First-principles data

1. WTaO$_{4}$ [Pmmm, no. 47]: SCAN calculated band gap 0.00 eV
2. Hf2ZrTiSi4 [Pm], +4.5% biaxial strain in the (001) plane: DFT (PBE) calculated band gap 0.00 eV